Simulation summary

r²SCAN predicts that the (1 0 1) surface of chernovite (yttrium arsenate) (outermost layer Y, subsurface 2 O) has an outer atoms move out from slab middle (Y) of -0.33 Å.
r²SCAN+rVV10 predicts that Sn2Tl2S3 (1 1 0) (C2/c) (outermost layer Tl, subsurface S) has an outer atoms move out from slab middle (Tl) of -0.40 Å.
r²SCAN gives Sn3Zr5B (0001) (P6_3/mcm) (outermost layer half a plane of Zr2B, subsurface Zr3Sn3) an outer atoms move out from slab middle (Zr) of -0.11 Å and an outer atoms move out from slab middle (B) of -0.99 Å.
r²SCAN predicts that InLa2Ge2 (1 0 0) (P4/mbm) (outermost layer half a plane of In, subsurface Ge) has an outer atoms move out from slab middle (In) of -0.32 Å.